Simulation summary

With r2SCAN meta-GGA, we obtain for Ag1 F6 Fr2 (I4/mmm) a me* of 17.00 m_e.
With r2SCAN meta-GGA, we obtain for Cu1 Rh6 Zn5 (Immm) a volume per atom of 13.2 Å³/atom.